Calculated properties

| Compound | Symmetry | System | Theory | Remark | Work function Φ [eV] |
|---|---|---|---|---|---|
| Al$_{3}$PtNb$_{2}$ | P6$_{3}$/mmc, hexagonal | (10$\bar{1}$0) surface, 4.5 Å film | PBEsol | - | 4.21 |
| Cu2MoCl6 | R3 | sheet, 2 layers | vdW-DF2 | - | 5.90 |
| RuTi$_{4}$ | R$\bar{3}$m, rhombohedral | (10$\bar{1}$0) surface, 7.7 Å film | r²SCAN | - | 3.46 |
| InGaSeTe | - | Pb substituting for In in a sheet, 1 in 9 | WC | doubtful | 4.25 |
| W$_{6}$V$_{5}$Ta | - | film, in (001) orientation,, about 13 Å thick ({110} on the underlying cubic axes), with Nb for the outermost V | PBEsol | - | 4.78 |
| Ni$_{2}$RhSc$_{3}$ | P4/mmm, tetragonal | (110) surface, 6.6 Å film | PBEsol | - | 3.85 |
| Al$_{2}$CuNi$_{3}$ | Cmmm, orthorhombic | (100) surface, 3.5 Å film | r²SCAN | - | 4.51 |
| L12 Pt3In | Pm-3m | (311) surface, 4.8 Å film | PBEsol | - | 4.90 |
| Al$_{2}$ZnAu$_{2}$La | P$\bar{3}$m1, trigonal | (11$\bar{2}$0) surface, 8.8 Å film | LDA | - | 4.19 |
| Al$_{2}$Co$_{5}$Ti$_{3}$ | P4/mmm, tetragonal | (110) surface, 6.2 Å film | r2SCAN+rVV10 | doubtful | 4.53 |
| AgRhTi$_{4}$ | P4/mmm, tetragonal | (110) surface, 4.2 Å film | r2SCAN+rVV10 | - | 4.06 |
| Ni$_{2}$SeTe$_{2}$ | P$\bar{1}$, triclinic | (001) surface, 19.9 Å film | r2SCAN+rVV10 | - | 4.81 |
| Co$_{2}$VNb | P4/mmm, tetragonal | (110) surface, 3.9 Å film | r²SCAN | doubtful | 4.24 |
| FeTaZr$_{2}$ | - | film, in (110) orientation,, about 9 Å thick, with Co for the outermost Fe | BLYP | - | 2.89 |
| CaSrF$_{2}$ | R$\bar{3}$m, rhombohedral | (10$\bar{1}$0) surface, 11.8 Å film | r2SCAN+SOC | - | 2.71 |
| Ru3CoNiAl5 | P4mm | (110) surface, 8.3 Å film | r²SCAN | - | 4.78 |